body-centered tetragonal In, substitutional gold dopant (Au_In), 1 out of 32 | rev-vdW-DF2 (remark: doubtful: it includes the strain energy of another functional's geometry) | substitution energy -0.02 eV
trigonal PdNi3Au3In3 (space group #156), neutral gold vacancy (V_Au) (next to 3 Au, 3 In and 5 Ni), 30 atoms/cell | DFT-r2SCAN | mean outward shift of the defect site's first shell of neighbours -0.061 Å | largest shift of a host atom 0.194 Å
orthorhombic YFe6Ga6 (space group #71), neutral iron vacancy (V_Fe) (site 2 of 2), 26 atoms/cell | DFT-PBEsol | mean outward shift of the defect site's first shell of neighbours -0.016 Å | largest shift of a host atom 0.081 Å
sodalite-type ZnO, sulfur-on-oxygen substitution (S_O), 1 out of 12 | mBJ | computed widest gap near the Fermi level 3.004 eV | computed gap between filled and empty levels 3.004 eV; vs experiment: undoped ZnO (hexagonal): band gap 3.3 eV (4 K, direct)
tetragonal Ta6CrRu (space group #139), (100)-oriented surface, 6.7 Å slab | DFT-PBEsol | surface energy 2.95 J/m²
cubic Fe5Al3 (space group #229) | DFT-PBEsol | density of states within about 0.4 eV of the Fermi level 1.024 states/eV per atom | spin polarisation near the Fermi level -28.32 % | largest spin moment on one atom 2.151 μB
tetragonal Y4SiGeS2 (space group #119) | DFT-HSE06 | computed band gap 0.00 eV
cubic MgY2Ag (space group #225), platinum-on-silver substitution (Pt_Ag), 1 out of 8 | HISS | density of states within about 0.4 eV of the Fermi level 0.616 states/eV per atom
beta-Li3TaO4, palladium-on-lithium substitution (Pd_Li) (site 1 of 3), 1 out of 12 | DFT-HSE06 | lattice constant a 8.476 Å | lattice constant b 9.011 Å | lattice constant c 9.203 Å | mean distance from the doped site to its 4 nearest neighbours 2.219 Å | change in volume per atom 4.651 %
Pd2Sn3 (space group P63/mmc), (0001) surface, 6.5 Å film | PBEsol+DMFT | largest lasting moment of a d shell in the paramagnet 0.015 μB | largest instantaneous moment of a d shell 0.695 μB | mass enhancement of the quasiparticles 1.008
rhombohedral BaIrRhCu (space group #160), (11-20)-oriented surface, 8.7 Å slab | DFT-PBEsol | surface energy 1.47 J/m²
monoclinic ZrMo2O8 (space group #12) | GW (G₀W₀@r2SCAN) | computed band gap 4.59 eV
tetragonal Cs2TeCl4Br2 (space group #139), neutral chlorine vacancy (V_Cl), 36-atom supercell, referenced to the pure elements | MS-B86bl (remark: doubtful: it includes the strain energy of another functional's geometry) | formation energy 1.59 eV
TiVMoCo (space group F-43m) | DFT-PBEsol (remark: doubtful) | mean Fermi velocity 2.422 10⁵ m/s
rhombohedral IrRh2Ni2Al5 (space group #160), (11-20)-oriented surface, 8.3 Å slab | HSE12s (remark: doubtful: it includes the strain energy of another functional's geometry) | surface energy 1.87 J/m²
Y4AgZn (space group P4/mmm), (101) surface, 10.2 Å film | DFT-r2SCAN | surface energy 1.32 J/m²
LaCoPO (space group P4/nmm), (100) surface, 5.8 Å film | vdW-DF-C09 | work function 3.25 eV
tetragonal CdIn2GeN4 (space group #121) | mTASK | computed widest gap near the Fermi level 0.846 eV | computed gap between filled and empty levels 0.846 eV
tetragonal Zr3Fe (space group #123) | DFT-PBEsol | density of states within about 0.2 eV of the Fermi level 1.104 states/eV per atom | mean Fermi velocity 3.153 10⁵ m/s | spin polarisation near the Fermi level 2.46 % | shear modulus (Hill average) 40.58 GPa | Young's modulus (Hill average) 108.8 GPa | elastic constant C11 195.3 GPa
Ru3CuAl6 (space group C2), Fe substituting for Cu, 1 in 4 | BEEF-vdW (remark: doubtful: it includes the strain energy of another functional's geometry) | substitution energy -0.69 eV
Hf3CoSi3 (space group C2/m), Sb substituting for Si (next to 3 Co, 5 Hf and 1 Si), 5.56% Sb | DFT-PBEsol (remark: doubtful: the average over energy may be far from the value at the Fermi level itself, and can even change the other way) | density of states within about 0.4 eV of the Fermi level 0.525 states/eV per atom
rhombohedral InGaF6 (space group #148), (11-20)-oriented surface, 5.2 Å slab | PET-MAD-S 1.6 (machine-learned potential) | surface energy 0.83 J/m²
tetragonal ZrNb3C2N2 (space group #123), (110)-oriented surface, 8.9 Å slab | DFT-r2SCAN | mean distance to the nearest neighbour 2.155 Å | distance between the film's outermost nuclei 6.914 Å | shortest distance between two atoms 2.058 Å
MnFe3Ni4 (space group P2/m), neutral Mn vacancy, 32-atom cell | BEEF-vdW | density of states within about 0.4 eV of the Fermi level 0.894 states/eV per atom | spin polarisation near the Fermi level -25.26 % | net spin moment of the cell 50.55 μB | largest spin moment on one atom 3.266 μB